Calculated properties

We ran r2SCAN molecular dynamics on one impact of a neutral 6.8 eV Xe atom on bare Pt(111) (incident at 45° from the normal, on a line that passes 1.61 Å from Pt at the top and 1.20 Å from Pt at the top, slab at 0 K) (remark: not checked against measurements; one trajectory, not a mean) and found that its reflected Xe kinetic energy is 4.25 eV, its E_f/Ei of the scattered Xe is 62.6 %, its θ_out of reflected Xe w.r.t. the surface normal is 58 degrees and its angle between the incident and final velocities of the scattered Xe is 77 degrees.